the reaction Ru(EtCp)(dmpd)* → Ru(CH3C(CH)CHC(CH2)CH3)(EtCp)* + H* on Ru(0001) precovered with 1.3 (EtCp) per nm², 1.59 nm² cell, dmpd: 2,4-dimethylpentadienyl | harmonic transition-state theory on RPBE//rev-vdW-DF2 (remark: the barrier may be too high, as the path starts above the reactants' lowest state; any barrier to entering the layer is left out; may be too fast, as any rise to the separated fragments isn't counted) | base-10 logarithm of the reaction probability per incident gas molecule at 300 °C, if not blocked by the layer: -26.9
reaction Mo((CH3)3CN)2(N(CH3)2)2* → Mo((CH3)3CN)2(N(CH3)2)* + N(CH3)2* on Mo(110) precovered with 9.1 H per nm², A = 1.75 nm² | harmonic transition-state theory on RPBE//rev-vdW-DF2 (remark: may be too fast, as any rise to the separated fragments isn't counted) | base-10 logarithm of the reaction probability per incident gas molecule at 300 °C, if not blocked by the layer: -18.8
reaction CuCl* → Cu* + Cl* on Al-terminated θ-CuAl2(001) precovered with 15.7 Al per nm², A = 1.46 nm² | harmonic transition-state theory on r²SCAN+rVV10//rev-vdW-DF2 (remark: the same calculation in rev-vdW-DF2 missed its lab check on clean surfaces' barriers; the surface itself rearranges) | log10 of the reactive sticking probability at 300 °C: 0.0
the reaction CH3CH(CH3)OH* → CH3C(CH3)OH* + H* on Rh(111) precovered with 9.9 CO per nm², 1.01 nm² cell | harmonic transition-state theory on r²SCAN+rVV10//rev-vdW-DF2 (remark: the same calculation in rev-vdW-DF2 missed its lab check on clean surfaces' barriers; the barrier may be too low, as DFT didn't follow the whole path; any barrier to entering the layer is left out; the slab's lower magnetic state isn't used; may be too fast, as any rise to the separated fragments isn't counted) | base-10 logarithm of the reaction probability per incident gas molecule at 300 °C, if not blocked by the layer: -1.7